Computed values

| Crystal | Space group | Case | Method | Remark | Result |
|---|---|---|---|---|---|
| BaHg(110) slab | Pm-3m | 17.3 Å thick | PBE | - | DOS within ~0.2 eV of E_F 0.819 states/eV per atom |
| CuZn(11-20) slab | R-3m | 6.5 Å thick | LDA | - | DOS within ~0.2 eV of E_F 0.411 states/eV per atom |
| Cu2CdSn | P-6m2 | - | PBE | - | DOS within ~0.2 eV of E_F 0.469 states/eV per atom; average band velocity magnitude at E_F 9.458 10⁵ m/s; arithmetic mean of the Voigt and Reuss shear moduli 13.73 GPa; Hill Young's modulus E_H 38.77 GPa; C11 83.64 GPa; C12 71.88 GPa |
| LaPtGe(110) slab | I4_1md | 6.0 Å thick | PBEsol | - | DOS within ~0.2 eV of E_F 0.695 states/eV per atom |
| tin (Sn) | - | (100) surface slab, roughly 9 angstroms thick | PBEsol | - | DOS within ~0.2 eV of E_F 0.494 states/eV per atom |
| WRuO4 | - | (100) surface slab, approximately 10 Å in thickness, {110}-oriented with respect to the parent tetragonal axes | PBE | - | DOS within ~0.2 eV of E_F 0.635 states/eV per atom |
| MgW | - | (100) surface slab, thickness of about 12 Å, with substitution of the outermost Mg by Li | PBE | - | DOS within ~0.2 eV of E_F 0.744 states/eV per atom |
| Hf2TiC3(10-10) slab | P-3m1 | 8.4 Å thick | PBE | - | DOS within ~0.2 eV of E_F 0.556 states/eV per atom |
| AlNbN2(11-20) slab | R-3m | 4.3 Å thick | LDA | - | DOS within ~0.2 eV of E_F 0.332 states/eV per atom |
| Si2CGe | R3m | (11-20) surface, 8.4 Å film | PBEsol | - | DOS within ~0.2 eV of E_F 0.285 states/eV per atom |
| vanadium dioxide (VO2) | - | (100) surface slab, roughly 9 angstroms thick | PBE+U | - | DOS within ~0.2 eV of E_F 0.244 states/eV per atom; degree of spin polarisation around E_F 100 %; maximum spin magnetic moment on a single atom 1.452 μB |
| WGeSi | - | (110) surface slab, thickness of about 9 Å, with substitution of the outermost Ge by Ta | PBE | doubtful: the k-mesh, or the interpolation on it, may be too coarse | DOS within ~0.2 eV of E_F 0.616 states/eV per atom |
| WSiC2(11-20) slab | R3m | 4.7 Å thick | PBEsol | - | DOS within ~0.2 eV of E_F 0.448 states/eV per atom |
| CoRu | R-3m | (11-20) surface, 9.0 Å film | r²SCAN | - | DOS within ~0.2 eV of E_F 1.141 states/eV per atom; degree of spin polarisation around E_F -13.60 %; maximum spin magnetic moment on a single atom 1.903 μB |
| ordered MoSe0.5Te1.5 | Pm | ultrathin sheet, 1-layer-thick film | r²SCAN+rVV10 | - | DOS within ~0.2 eV of E_F 0.262 states/eV per atom |
| silicon carbide (SiC) | P6_3/mmc | (10-10)-oriented surface, 12.4 Å thick | LDA | - | DOS within ~0.2 eV of E_F 0.361 states/eV per atom |